Simulation summary

Crystal  Symmetry  System  experimental value  Theory  Result
ScZr3  P4/mmm  on the lattice of YZr3  -  PBEsol  density of electronic states g(E) within roughly 0.2 eV on either side of the Fermi level 1.556 states/eV per atom; mean magnitude of the group velocity on the Fermi surface 2.255 10⁵ m/s; direction-averaged ωp 3.571 eV; ħω_p,ab 3.661 eV; unscreened plasma frequency along c 3.382 eV; ρ × λ (directional average) 11.69 10⁻¹⁶ Ω m²
ZrS2  P63mc  -  ZrS2 (P-3m1): thermal conductivity = 2.22 W/(m K)  rVV10  lowest zone-centre optic mode frequency (negative when imaginary) 22.92 cm⁻¹; κL (⊥ c, 300 K) 11.20 W m⁻¹ K⁻¹